First-principles data

Task: estimate the r²SCAN result for rhombohedral BaSeF6 in R-3m, #166.
Answer: bandgap pressure coefficient αP -5.8 meV/GPa, calculated derivative of the band gap with respect to ln V 0.32 eV, calculated slope of the minimum direct gap vs. ln(V/V0) 0.34 eV and K 55.4 GPa